Calculated properties

formula & system & method & remark & result \\
\hline
clean Ru(0001) & band of the Ru-O stretch of O bonded to Mo and Ru (one mode per cell) at the reacting site after the step MoOCl4 → MoOCl3* + Cl*, cell covering 1.0 square nanometres & DFT (PBEsol) & not checked against measurements; the product may have lower forms & absolute IR intensity A per cell (E-field perpendicular to the surface) 1.2 km/mol \\
Si(001)-2x1 with a chemisorbed H layer & band of the Si-H stretch of SiH bonded to Ge and two Si (one mode per cell) at the reacting site after the step H* + H* → H2(g) (with one atom from each of two neighbouring top atoms that aren't dimerised (SiH-H and GeH-H); each site atom also has an outer H), cell covering 2.4 square nanometres & DFT (PBEsol) & not checked against measurements; the product may have lower forms; rough, from few k-points & infrared band strength per cell, summed over the two in-plane axes 18 km/mol \\
β-Si$_{3}$N$_{4}$(0001) surface terminated with 6.0 NH$_{2}$ and 6.0 NH per nm² & band of the symmetric N-H stretch of weakly hydrogen-bonded NH2 bonded to Si (2 modes per cell) at the reacting site after the step N-H* + Hf(MeCp)2Me(OMe) → N-Hf(MeCp)2(OMe)* + CH4, cell covering 1.5 square nanometres & DFT (PBEsol) & not checked against measurements; the product may have lower forms & absolute IR intensity A per cell (E-field perpendicular to the surface) 3.4 km/mol \\
AlN(0001) with OH and H$_{2}$O coadsorbed in a 3:1 ratio and occupying all top-layer Al sites & band of the bend of OH bonded to Al (mixed with the Al-O stretch of OH bonded to Al; torsion of OH2 bonded to Al; the lower in wavenumber of 2 such; 7 modes per cell), cell covering 1.0 square nanometres & rev-vdW-DF2 & not checked against measurements; the slab has an unscreened polarization field & absolute IR intensity A per cell (E-field perpendicular to the surface) 300 km/mol \\
(0001)-oriented α-Al$_{2}$O$_{3}$ with a hydroxylated surface (15.3 bridging OH sites/nm²) & band of the bend of OH bonded to two Al (the 2nd highest in wavenumber of 3 such; one mode per cell) at the reacting site before the step O-H* + Hf(MeCp)2Me(OMe) → O-Hf(MeCp)2(OMe)* + CH4, cell covering 1.4 square nanometres & rev-vdW-DF2 & not checked against measurements; less sure, as it couples to atoms that were held & absolute IR intensity A per cell (E-field perpendicular to the surface) 0.1 km/mol \\
clean GaN(0001)-2×2 with Ga adatoms & band of the bend of OH bonded to Ga (one mode per cell) at the reacting site after the step H2O(g) → OH* + H* (at an adatom and the nearest rest atom (bare Ga and bare Ga)), cell covering 1.0 square nanometres & DFT (PBEsol) & not checked against measurements; the product may have lower forms; rough, from few k-points & infrared band strength per cell, summed over the two in-plane axes 280 km/mol \\
hydroxyl-covered (0001) facet of hexagonal-phase La$_{2}$O$_{3}$ (10.0 OH/nm²) & band of the bend of OH bonded to three La (mixed with the bend of OH bonded to two La; the 5th highest in wavenumber of 6 such; 6 modes per cell), cell covering 1.2 square nanometres & DFT (PBEsol) & not checked against measurements; one of several forms of this termination; rough, from few k-points & infrared band strength per cell, summed over the two in-plane axes 830 km/mol \\
amorphous SiO2 with 4.1 OH per nm² & band of the O-H stretch of OH bonded to Si (2 modes per cell) at the reacting site before the step O-H* + Hf(NEtMe)4 → O-Hf(NEtMe)3* + HNEtMe, 1.5 nm² cell & r²SCAN+rVV10 & not checked against measurements; one small patch, and a learned potential made the glass & absolute IR intensity A per cell (E-field perpendicular to the surface) 65 km/mol \\
hydroxylated ($\bar{1}$11) surface of monoclinic HfO$_{2}$ with 2.3 terminal OH/nm² and 2.3 bridging OH/nm² & band of the Hf-O stretch of OH bonded to Hf (mixed with the torsion of OH bonded to Hf; one mode per cell) at the reacting site before the step O-H* + SiMe3Cl → O-SiMe3* + HCl, cell covering 1.3 square nanometres & r²SCAN+rVV10 & not checked against measurements & absolute IR intensity A per cell (E-field perpendicular to the surface) 2.7 km/mol \\
OH/H-terminated Ge(100)-(2×1) (one of each per dimer, all OH on the same side of the dimer row) & band of the bend of GeH bonded to three Ge (the higher in wavenumber of 2 such; one mode per cell) at the reacting site after the step O-H* + Hf(NMe2)4 → O-Hf(NMe2)3* + HNMe2, cell covering 1.3 square nanometres & r²SCAN+rVV10 & not checked against measurements; this method's intensities are noisy on Si and Ge, and weak ones by twofold or more; the product may have lower forms & absolute IR intensity A per cell (E-field perpendicular to the surface) 1.2 km/mol \\
hydroxylated β-Ga$_{2}$O$_{3}$(010) slab carrying 5.8 bridging and 5.8 terminal OH groups per square nanometer & band of the bend of OH bonded to Ga (the 2nd highest in wavenumber of 4 such; 2 modes per cell), cell covering 1.4 square nanometres & DFT (PBEsol) & not checked against measurements; rough, from few k-points & infrared band strength per cell, summed over the two in-plane axes 150 km/mol \\